At the HSE06 level, FePdSe4 (R-3) (remark: doubtful: it includes the strain energy of another functional's geometry) shows a total-energy difference E − E(ordered P21/c) of -12.14 meV/atom.
According to HSE06@PBE, BaPbSn2O6 (Pmm2) (-4.5% biaxial strain in (010), no Poisson relaxation) has a computed electronic band gap of 3.6 eV.
According to GW (G0W0 from PBE), Cs3Cl2Br (P-6m2) (+0.8% [0001] uniaxial strain) has a computed electronic band gap of 6.9 eV.
According to MACE-MPA-0 (machine-learned potential), FeRh2Al4 (I4/mmm) (remark: without LO-TO splitting) has a highest optical phonon frequency at Γ of 359 cm⁻¹.
At the r²SCAN level, Ca6Al2O (Fm-3m) shows an electronic density of states near the Fermi level (within about 0.2 eV) of 1.011 states/eV per atom, an elastic stiffness constant C11 of 31.23 GPa, an elastic stiffness constant C12 of 41.38 GPa and an elastic stiffness constant C44 of 35.81 GPa.
According to r2SCAN+D3(BJ), CdN3 (P21/c) (at a pressure of 8 GPa) has an average volume per atom of 13 Å^3/atom.
According to r²SCAN, Ag4In3Sn2Sb (P3m1) has an average volume per atom of 24 Å^3/atom.
According to HSE06, AlGa4NP4 (P1) (-1.6% biaxial strain in the (001) plane) has an average volume per atom of 18 Å^3/atom.
According to r²SCAN, SrLi2Au2Al2 (R-3m) has a theoretical density of 6.191 g/cm³, an average distance from each atom to its closest neighbor of 2.754 Å, a unit-cell parameter a of 4.419 Å, a unit-cell parameter c of 26.14 Å and a ⟨dNN⟩ (Li site, 10-fold coordination) of 2.894 Å.
According to PET-OMAD-S (machine-learned potential), MgCdBeZnS4 (I-4) has a lowest Γ-point phonon frequency excluding acoustic modes (imaginary reported as negative) of 83.14 cm⁻¹.
According to HSE06, Mg2Pb3Se3S2 (Imm2) (-0.75% uniaxial strain along [100]) has a computed electronic band gap of 1.1 eV.
At the r²SCAN level, Mg4SiGe3P2As6 (P1) (-0.75% [001] uniaxial strain) shows a unit-cell parameter a of 6.851 Å, a unit-cell edge length b of 6.890 Å, a unit-cell parameter c of 8.275 Å, a theoretical density of 3.766 g/cm³, an average distance from each atom to its closest neighbor of 2.400 Å and a shortest As–X distance (X in the first shell) of 2.359 Å.